Computed values

NaReO3 (space group Pm-3m); DFT-r2SCAN; E_form: -1.9 eV atom⁻¹
LiPbTb3Te3 (space group Pm-3m), temperature: 300, doping: 20; r²SCAN with spin-orbit coupling; conductivity effective mass at an electron concentration of 10²⁰ cm⁻³ and 300 K: 0.29 m_0; conductivity effective mass at a hole concentration of 10²⁰ cm⁻³ and 300 K: 0.36 m_0
LiMo2Te4F (space group P63/mmc); r²SCAN+rVV10 with independent particles and HSE06's gap, where absorption reaches 1 per μm (remark: by direct transitions alone, 0.11 eV above the indirect gap); E(α = 1 μm⁻¹): 1.61 eV
Ag2Te3 (space group Fdd2); r²SCAN+rVV10; V/N: 30 Å³ per atom
Cr2SeSCl2 (space group Pmm2); r²SCAN+rVV10; electron band mass: 0.50 m_0
Rb6OSe2 (space group P-3m1); HSE06+D3; computed min. direct gap: 2.87 eV; density: 4.16 g cm⁻³; formation energy with respect to competing phases: -20 meV atom⁻¹
gamma′-Fe4N (space group Pm-3m); DFT-r2SCAN; maximum local moment m_max: 3.12 μ_B; volume magnetization μ_0M: 2.33 T; abs(P(E_F)): 60 %; E(lowest non-FM order) − E(FM): 105 meV per magnetic atom; vs expt.: ordered moment 3 μB (for Fe, corner site), saturation magnetisation 1.89 T (cubic, 298 K)
Sn4P3S (space group Pm-3m); anisotropic Eliashberg theory in r²SCAN; T_c (anisotropic Eliashberg, r2SCAN): 8.1 K
LuRu3H8 (space group Pm-3m); DFT-r2SCAN; magnetic moment: 0.0 μB per atom
ZnBN (space group R-3m); r²SCAN+rVV10, for the best-conducting or the mean polarisation; interband onset energy (interband ε₂ = 1, best-conducting or average polarisation): 0.36 eV; ħω_p of the lowest plasmon (most conductive polarisation or polarisation average): 1.86 eV
Rb2CdGe4 (space group Imm2); r²SCAN+rVV10; static ε_r: 10
TlBiF4 (space group P4/mmm); r²SCAN+rVV10; V/N: 17 Å³ per atom